Simulation summary

β-PdCu, biaxial ε_∥ = -2.4%, (001) plane | DFT (PBEsol) | mean Fermi velocity: 3.603 10⁵ m/s | Drude plasma energy (mean over directions): 5.887 eV | Drude plasma energy (in the basal plane): 5.979 eV | Drude plasma energy (along c): 5.697 eV | resistivity times mean free path, ρλ (mean over directions): 8.706 10⁻¹⁶ Ω m² | resistivity times mean free path, ρλ (in the basal plane): 8.525 10⁻¹⁶ Ω m²
LaIn3 (space group Pm-3m), +3% uniaxial strain along [110] | DFT (LDA) (remark: doubtful) | mean Fermi velocity: 6.083 10⁵ m/s
CrB-type calcium monosilicide, under an applied pressure of 4 GPa | DFT (r2SCAN) (remark: doubtful) | mean Fermi velocity: 3.570 10⁵ m/s
TiTaAg2 (space group P-6m2), on the lattice of TiTaCu2 | r²SCAN+SOC (remark: doubtful) | mean Fermi velocity: 2.893 10⁵ m/s
hcp osmium | DFT (PBEsol) (remark: doubtful) | mean Fermi velocity: 8.015 10⁵ m/s
rhodium aluminide (space group P6_3/mmc) | PW91 (remark: doubtful) | mean Fermi velocity: 4.738 10⁵ m/s
nickel(II) telluride (space group P6_3/mmc), lattice parameters set to PdTe values | DFT (LDA) | mean Fermi velocity: 4.565 10⁵ m/s | largest spin moment on one atom: 0.000 μB
D022 vanadium trialuminide, biaxial ε_∥ = +1%, (001) plane | DFT (PBE) | mean Fermi velocity: 2.130 10⁵ m/s
3C-elemental silver, under an applied pressure of 3 GPa | AM05 | mean Fermi velocity: 14.26 10⁵ m/s | Drude plasma energy (mean over directions): 9.316 eV | resistivity times mean free path, ρλ (mean over directions): 8.217 10⁻¹⁶ Ω m² [expt.: Ag (Fm-3m) at ambient pressure: plasma energy = 9.1 eV (Drude, interband term separate)]
L1₁-ordered PtCu | DFT (r2SCAN) | mean Fermi velocity: 8.050 10⁵ m/s | Drude plasma energy (mean over directions): 7.165 eV | Drude plasma energy (in the basal plane): 8.004 eV | Drude plasma energy (along c): 5.086 eV | resistivity times mean free path, ρλ (mean over directions): 8.290 10⁻¹⁶ Ω m² | resistivity times mean free path, ρλ (in the basal plane): 6.748 10⁻¹⁶ Ω m²
RuCu2Al (space group P-3m1) | RPBE (remark: doubtful) | mean Fermi velocity: 3.040 10⁵ m/s
AuCu3-type YIn3 | DFT (PBE) | mean Fermi velocity: 6.579 10⁵ m/s
InAlNSb (space group R3m) | DFT (PBEsol) (remark: doubtful) | mean Fermi velocity: 4.226 10⁵ m/s | resistivity times mean free path, ρλ (along c): 53.88 10⁻¹⁶ Ω m²
gallium (space group Cmce) | revPBE (remark: doubtful) | mean Fermi velocity: 7.744 10⁵ m/s
AgMo (space group P4/nmm) | MS2 (remark: doubtful) | mean Fermi velocity: 4.278 10⁵ m/s
hexagonal nickel monosulfide | DFT (PBEsol) (remark: doubtful) | mean Fermi velocity: 3.632 10⁵ m/s